When stannite ZnCu₂SiS₄ (space group #121) is calculated with r2SCAN, the density is 4.05 g/cm³, the energy above competing phases is -12 meV/atom and the cohesive energy is 3.89 eV/atom. In experiments on ZnCu2SiS4 (orthorhombic, Pmn21), the density is 3.94 g/cm³.
We ran r2SCAN on rhombohedral Co₃NiAgO₈ (space group #166) and found that its density is 5.26 g/cm³, its energy above competing phases is 35 meV/atom and its cohesive energy is 4.41 eV/atom.
When cubic Cu₃Zr₃C (space group #227) is calculated with r2SCAN, the density is 7.41 g/cm³, the energy above competing phases is 31 meV/atom, the cohesive energy is 5.60 eV/atom and the states at Fermi level is 0.63 per eV per atom.
We ran r2SCAN on tetragonal Fe₉LaSi₄ (space group #140) and found that its density is 6.61 g/cm³, its energy above competing phases is 33 meV/atom, its cohesive energy is 4.90 eV/atom and its states at Fermi level is 0.67 per eV per atom.